rev-vdW-DF2 gives NbCl_ads → Nb_ads + Cl_ads on NbSi₂(101̄2), Si-terminated a transition-state Nb–Cl bond length for the bond being broken of 3.40 Å, a magnitude of the TS imaginary frequency with the slab atoms held fixed of 132 cm^-1, a net Bader charge on the adsorbate in the activated complex of 0.09 e and a ΔZPE‡ (forward) of -0.01 eV.